## potassium radium iodide (K3RaI4) (P63/mmc, no. 194)
r2SCAN+rVV10 results
magnitude of ms(Ra) with SOC: 0.19 μ_B
net μ_spin (SOC): 0.97 μB per formula unit

## MnPd5Au2 intermetallic (Pbam, no. 55)
DFT-r2SCAN results
magnitude of ms(Mn) with SOC: 4.25 μ_B

## thallium manganese gold bromide (Tl2MnAuBr6) (P1, no. 1)
r2SCAN+U+rVV10 results
magnitude of ms(Mn) with SOC: 4.07 μ_B
net μ_spin (SOC): 4.02 μB per formula unit

## PuVF6 (P-1)
r2SCAN+U results
magnitude of ms(Pu) with SOC: 4.24 μ_B
magnitude of ms(V) with SOC: 1.55 μ_B
net μ_spin (SOC): 6.86 μB per formula unit

## USF (P4/nmm)
DFT-r2SCAN results
magnitude of ms(U) with SOC: 2.40 μ_B
net μ_spin (SOC): 2.84 μB per formula unit

## MnCu4Au intermetallic (F-43m, no. 216)
DFT-r2SCAN results
magnitude of ms(Mn) with SOC: 4.22 μ_B

## Sr2NiTeO6 (I4/m, no. 87)
r2SCAN+U results
magnitude of ms(Ni) with SOC: 1.71 μ_B

## cesium mercury cadmium fluoride (Cs2Hg3CdF12) (R-3m, no. 166)
DFT-r2SCAN results
magnitude of ms(Hg) with SOC: 0.19 μ_B